compound	symmetry	case	functional	remark	result	lab value
Sr₂Ga₃	Cmcm	neutral gallium vacancy (V(Ga)) (site 2 of 3), 50-atom host supercell	r²SCAN	-	avg. 1NN radial relaxation around the defect (+ outward, − inward) 0.092 Å; largest atomic shift in the host crystal 0.166 Å	-
SrAuBi₂	-	(100) film, thickness t ≈ 7 Å (ordered-cell indices), Ca substitution at the outermost Sr sites	PBEsol	-	⟨dNN⟩ 3.032 Å; thickness between the outermost atoms 5.269 Å; nearest-neighbour distance from a substitution site to the rest of the slab 3.175 Å	-
iridium(IV) fluoride	Fdd2	(010) surface, 16.7 Å thin film	PBEsol	-	near-Fermi-level density of states (DOS, window half-width ≈ 0.2 eV) 0.486 states/eV per atom; spin polarization around the Fermi energy -92.56 %; maximum local spin moment 1.323 μB	-
MgPSe₃	-	sulfur dopant on a selenium site (S(Se)) in a sheet, substituted fraction x = 1/24	PBEsol	-	VBM depth below vacuum 5.93 eV	-
LaCu3Ge2	P63/mmc	-	HSE06	-	near-Fermi-level density of states (DOS, window half-width ≈ 0.4 eV) 0.314 states/eV per atom	-
Mg₂NiSi	P6₃/mmc	(10-10) surface, 7.1 Å thin film	r2SCAN+rVV10	-	near-Fermi-level density of states (DOS, window half-width ≈ 0.4 eV) 0.415 states/eV per atom	-
Ta₃NbV	C2/m	tungsten dopant on a tantalum site (W(Ta)) (next to 2 Nb, 8 Ta and 4 V), 8.33% W doping	r²SCAN	doubtful: the k-mesh, or the interpolation on it, may be too coarse	near-Fermi-level density of states (DOS, window half-width ≈ 0.4 eV) 1.284 states/eV per atom	-
MoAs2	Cmc21	(100) surface, 9.7 Å film	MS1	-	calculated Eg 0.00 eV	bulk MoAs2 (C2/m): band gap 0 eV (a metal, no gap)
AlB₃P₃As	Pm	neutral arsenic vacancy (V(As)), 32-atom host supercell	r²SCAN	-	avg. 1NN radial relaxation around the defect (+ outward, − inward) -0.193 Å; largest atomic shift in the host crystal 0.924 Å	-
CuBiSe2	Pnma	-	SevenNet-l3i5+D3(BJ) (machine-learned potential)	-	bulk modulus 51 GPa	-
In2B25P27	I-4m2	middle pair	r²SCAN	-	defect pairing energy (negative when pairing is favourable) -0.815 eV	-
CaCu₂GeS₄	I-42m	chlorine dopant on a sulfur site (Cl(S)), substituted fraction x = 1/16	r2SCAN+D3(BJ)-ATM	-	net spin magnetisation per cell 1 μB; maximum local spin moment 0.176 μB	-